a single Mo adatom on Mo(110) with Pt in a quarter of its top layer by RPBE (remark: the same calculation in r2SCAN+rVV10 missed its lab check on metal adatoms; the added element's arrangement is assumed) → adsorption energy from the free atom (negative if bound) -4.755 eV